Compound; Case; Functional; Remark; Result
*C6H6 + *O → *cyclo[CCHCHCHCHCH] + *OH on the (321) facet of Mo; -; harmonic transition-state theory on r2SCAN+rVV10//rev-vdW-DF2; the same calculation in rev-vdW-DF2 missed its lab check on barriers; "log10 of the site-normalized forward rate constant in s⁻¹ at unit coverages, 200 °C -1.9; log10 of the site-normalized forward rate constant in s⁻¹ at unit coverages, 300 °C 0.8; log10 of the site-normalized forward rate constant in s⁻¹ at unit coverages, 400 °C 2.7; log10 k_b (s⁻¹ per site, unit coverages) at 300 °C 5.6"
reaction Ru(dmbd)(CO)2* → Ru(dmbd)(CO)* + CO* on Ru(10-11); dmbd: 2,3-dimethylbutadiene; harmonic transition-state theory on RPBE//rev-vdW-DF2; -; "decadic logarithm of the forward rate coefficient in s⁻¹ at 200 °C 12.9; decadic logarithm of the forward rate coefficient in s⁻¹ at 300 °C 13.0; decadic logarithm of the forward rate coefficient in s⁻¹ at 400 °C 13.1; log10 k_b (s⁻¹ per site, unit coverages) at 300 °C 9.6"